Simulation summary

Calculations on the etch step *ReBr2 + *Br → ReBr3(g) (the Re is an adatom, and takes Br from the terrace) on Re(0001) with 3.8×10¹⁴ Br/cm² on its terrace (1.05 nm^2 surface supercell) with r2SCAN+rVV10 (remark: other bonds change too) yield a rhenium-bromine distance in the transition-state geometry, for the bond that forms of 3.00 angstrom, a Re-Br distance at the transition state, a bond that the reaction breaks, shorter of two of 3.12 angstrom, a r‡(Re-Br), longer of two cleaved bonds of 4.08 angstrom and a lower bound on the imaginary-mode wavenumber of the transition state of 60 cm-1.